Calculated properties

transfer of one nitrogen atom from N2O* to the surface, leaving NO*, on Rh(111) initially covered with 1.9 EtCp groups/nm², 1.57 nm² surface supercell by rev-vdW-DF2 (remark: this method missed its lab check on clean surfaces' barriers) → activation barrier from the adsorbed reactant 0.46 eV, reverse activation barrier from the separately adsorbed products 2.21 eV, energy of the transition state relative to the gas-phase reactant -0.38 eV
the reaction CH3OH* → CH3O* + H* on Ru(10-15) precovered with 1.8 acac per nm², 1.69 nm² cell, acac: acetylacetonate by optB88-vdW//rev-vdW-DF2 (remark: the same calculation in rev-vdW-DF2 missed its lab check on clean surfaces' barriers; the barrier may be too high, as the path starts above the reactants' lowest state) → activation barrier from the adsorbed reactant 1.16 eV, reverse activation barrier from the separately adsorbed products 1.72 eV
reaction NiCp(NO)* → Ni(cyclo[CCHCHCHCH])(NO)* + H* on Al/Ni-terminated NiAl(110) precovered with 12.8 Al per nm², 0.94 nm² surface supercell by optB88-vdW//rev-vdW-DF2 (remark: the same calculation in rev-vdW-DF2 missed its lab check on clean surfaces' barriers; the surface itself rearranges; the barrier may be too low, as DFT didn't follow the whole path) → activation barrier from the adsorbed reactant 1.74 eV, energy of the transition state relative to the gas-phase reactant -1.84 eV
the reaction Mo(acac)3* → Mo(acac)2* + acac* on Mo(110) precovered with 8.0 CO per nm², 1.75 nm² cell, acac: acetylacetonate by optB88-vdW//rev-vdW-DF2 (remark: the same calculation in rev-vdW-DF2 missed its lab check on clean surfaces' barriers; a lower path may have been missed) → activation barrier from the adsorbed reactant 0.54 eV
reaction MoH2Cp2* → MoHCp2* + H* on Si-terminated tetragonal MoSi2(112) precovered with 6.1 Cl per nm², 1.65 nm² surface supercell by rev-vdW-DF2 (remark: this method missed its lab check on clean surfaces' barriers; the surface itself rearranges; includes a transfer of charge that depends on the cell, and is probably overstated; the layer rearranges into a higher form than its reference, and a lower one may exist; the search may have missed a lower arrangement of the layer; may include a further rebuilding of the surface; getting through the layer probably has a higher barrier) → activation barrier from the adsorbed reactant 0.44 eV
CH2CCH* dissociation into CH2* and CHC* on the Hf/N-terminated HfN(100) surface by rev-vdW-DF2 (remark: this method missed its lab check) → activation barrier from the adsorbed reactant 1.35 eV
decomposition of surface-bound OCFO to surface-bound CO2 and fluorine adatom on Ir(100) by rev-vdW-DF2 (remark: this method missed its lab check; the saddle is mainly another motion than the bond's breaking) → activation barrier from the adsorbed reactant 0.99 eV
scission of Al(C2H5)(CH3O)* into Al(C2H5)* and CH3O* on Al-terminated ZrAl3 (110) in the D0₂₃ (ZrAl3-type) structure by optB88-vdW//rev-vdW-DF2 (remark: the same calculation in rev-vdW-DF2 missed its lab check) → activation barrier from the adsorbed reactant 0.63 eV
the reaction Ni(dmap)2* → Ni(CH3N(CH3)CH2C(CH3)O)(dmap)* + H* on Ni/Si-terminated NiSi(111) precovered with 3.9 I per nm², 1.54 nm² cell, dmap: 1-dimethylamino-2-propoxide by optB88-vdW//rev-vdW-DF2 (remark: the same calculation in rev-vdW-DF2 missed its lab check on clean surfaces' barriers; the saddle has no imaginary mode on a rigid slab) → activation barrier from the adsorbed reactant 2.29 eV
CH3CH* → CH2CH* + H* on Si/Ti-terminated Ti5Si3(0001) by optB88-vdW//rev-vdW-DF2 (remark: the same calculation in rev-vdW-DF2 missed its lab check; the program warned about an electronic state) → activation barrier from the adsorbed reactant 0.82 eV
reaction AlH3(N(CH3)3)* → AlH2(N(CH3)3)* + H* on Al-terminated RuAl(100) precovered with 3.1 (Cp) per nm², 1.61 nm² surface supercell by RPBE//rev-vdW-DF2 (remark: the reactant is unbound in this method, so this means little) → activation barrier from the adsorbed reactant 1.13 eV
reaction Cu(hfac)(cod)* → Cu(CF3C(O)CC(CF3)O)(cod)* + H* on Al-terminated θ-CuAl2(001) precovered with 3.8 CH3 per nm², 1.83 nm² cell, cod: 1,5-cyclooctadiene, hfac: hexafluoroacetylacetonate by r²SCAN+rVV10//rev-vdW-DF2 (remark: the same calculation in rev-vdW-DF2 missed its lab check on clean surfaces' barriers; the surface itself rearranges; a bond is so stretched that an adsorbate may be little more than its pieces; an adsorbed state may be short-lived; it may split as it lands; the search may have missed a lower arrangement of the layer) → activation barrier from the adsorbed reactant 2.59 eV
the reaction TiO(CH3CH(CH3)O)2* → TiO(CH3CH(CH3)O)* + CH3CH(CH3)O* on N/Ti-terminated TiN(100) by RPBE//rev-vdW-DF2 → activation barrier from the adsorbed reactant 2.05 eV
reaction SiHCl3* → SiCl3* + H* on Si-terminated C54-TiSi2(111) precovered with 3.9 (Cp) per nm², 1.82 nm² surface supercell by r²SCAN+rVV10//rev-vdW-DF2 (remark: the same calculation in rev-vdW-DF2 missed its lab check on clean surfaces' barriers; the layer has a lower arrangement that the search missed; DFT didn't follow the whole path; the saddle is mainly another motion than the bond's breaking) → activation barrier from the adsorbed reactant 1.90 eV, energy of the transition state relative to the gas-phase reactant 1.49 eV
cleavage of SiHCl3* into SiCl3* + H* on a CoSi2(111) slab terminated by Si and pre-covered by 3.6 CO per nm², 1.12 nm² surface supercell by rev-vdW-DF2 (remark: this method missed its lab check on clean surfaces' barriers) → activation barrier from the adsorbed reactant 0.89 eV, energy of the transition state relative to the gas-phase reactant 0.43 eV, energy of the transition state less that on the clean surface, both relative to the gas 0.21 eV
the reaction Ti(CH3)Cl3* → Ti(CH3)Cl2* + Cl* on Al-terminated γ-TiAl(110) precovered with 17.5 Al per nm², 1.37 nm² cell by RPBE//rev-vdW-DF2 (remark: DFT didn't follow the whole path; the reactant is unbound in this method, so this means little) → activation barrier from the adsorbed reactant 0.15 eV